DFT results

MACE-MPA-0 (machine-learned potential) run on Mg2CuO3 [Immm], +1.6% uniaxial strain along [010] finished: energy relative to the unstrained cell = 1.104 meV/atom, uniaxial stress, positive in tension = 2.228 GPa
MACE-MPA-0 (machine-learned potential) run on rhombohedral NaGdSSe [R3m], -1.5% biaxial strain in the (0001) plane finished: energy relative to the unstrained cell = 3.400 meV/atom, mean in-plane stress, positive in tension = -1.472 GPa
rev-vdW-DF2 run on Ge3Si [R-3m], +3% biaxial strain in the (0001) plane, other dimensions held finished: energy relative to the unstrained cell = 19.86 meV/atom, mean in-plane stress, positive in tension = 4.202 GPa
PBE+D3(BJ) run on trigonal Ga4TeSeS2 [P3m1], -1.6% biaxial strain in the (0001) plane finished: energy relative to the unstrained cell = 4.764 meV/atom, mean in-plane stress, positive in tension = -1.901 GPa
DFT-PBE run on tetragonal NiCu4Zn5 [P4/mmm], -0.8% biaxial strain in the (001) plane (remark: doubtful) finished: energy relative to the unstrained cell = 0.343 meV/atom
DFT (LDA) run on monoclinic In5N2As3 [C2], -1% biaxial strain in the (001) plane finished: energy relative to the unstrained cell = 1.700 meV/atom, mean in-plane stress, positive in tension = -1.271 GPa
DFT (LDA) run on Mo2Te3S, 2D form, +4.8% biaxial strain in its plane finished: energy relative to the unstrained cell = 54.89 meV/atom, mean in-plane stress, positive in tension = 5.087 N/m
PET-MAD-S 1.6 (machine-learned potential) run on Sn3Ge3N8 [R3], -0.8% biaxial strain in the (0001) plane finished: energy relative to the unstrained cell = 1.602 meV/atom, mean in-plane stress, positive in tension = -2.402 GPa